Computed values

Crystal & Space group & System & Theory & Result \\
\hline
Zr3Si3N8 & R3 & neutral Si vacancy, 28-atom cell & r2SCAN0 & calculated gap between filled and empty levels 2.428 eV \\
cubic Ag2O & Pn-3m & (111) surface, 8.2 Å film & DFT (r2SCAN) & electron affinity 4.36 eV \\
CsCl-type SiRu & Pm$\bar{3}$m, no. 221 & neutral Si-site vacancy (VSi), 32-site supercell & DFT (PBE) & density of states within about 0.4 eV of the Fermi level 0.277 states/eV per atom \\
TaNbP2 & Pmm2 & - & DFT (PBEsol) & density of states within about 0.2 eV of the Fermi level 0.108 states/eV per atom \\